DFT results

Formula, System, Method, Remark, Result
alpha-GeTe, titanium interstitial defect, HSE, this charge state isn't settled, Ti–Te nearest-neighbour bond length for charge +2 2.78 Å; Ti–Ge nearest-neighbour bond length for charge 0 2.77 Å
tellurantimony (Sb2Te3), antimony-site titanium, r2SCAN+rVV10, -, Ti–Te nearest-neighbour bond length for charge +1 2.82 Å; displacement of Ti from the lattice site in charge state +1 0.23 Å; Ti–Te nearest-neighbour bond length for charge 0 2.83 Å; displacement of Ti from the lattice site in charge state 0 0.22 Å